Computed values

When interstitial Ir in monoclinic HfO2 [P21/c] (net spin 1 μB at charge +2 and 0 μB at charge +1) is calculated with DD-r²SCAN (remark: such barriers missed their lab check, and real ones can be far lower), the classical capture barrier from the configuration-coordinate curves (electron capture at charge +2) is 1.70 eV and the Marcus capture barrier (electron capture at charge +2) is 1.94 eV.